According to DFT-r2SCAN, ZrZnAl in P6₃/mmc has a shortest Zn–Al distance of 2.50 Å and a shortest Zr–Zn distance of 2.97 Å.
At the r²SCAN+rVV10 level, Y₅Ge₂Bi₂ in Cmce shows a shortest Y–Ge distance of 2.91 Å and a shortest Y–Bi distance of 3.13 Å.
According to DFT-r2SCAN, Sr₂YRhO₆ in Fm3̄m has a shortest Rh–O distance of 1.93 Å, a shortest Y–O distance of 2.17 Å and a shortest Sr–O distance of 2.90 Å.
According to DFT-r2SCAN, YAu₂Al₄Si in P4/nmm has a shortest Au–Si distance of 2.42 Å, a shortest Au–Al distance of 2.56 Å and a shortest Y–Si distance of 3.20 Å.
According to DFT-r2SCAN, Y₄CoSe₃ in P2/c has a shortest Y–Co distance of 2.64 Å and a shortest Y–Se distance of 2.87 Å.
At the DFT-r2SCAN level, Al₂SnO(BO₃)₂ in R32 shows a shortest B–O distance of 1.37 Å, a shortest Al–O distance of 1.68 Å and a shortest Sn–O distance of 2.54 Å.
At the DFT-r2SCAN level, Ni2Pd in Fd-3m shows a nearest-neighbour Ni–Ni distance of 2.34 Å and a shortest Ni–Pd distance of 2.75 Å.
At the DFT-r2SCAN level, CoNi₂PdAl₄ in R3̄m shows a shortest Ni–Al distance of 2.44 Å, a shortest Co–Al distance of 2.45 Å and a shortest Pd–Al distance of 2.55 Å.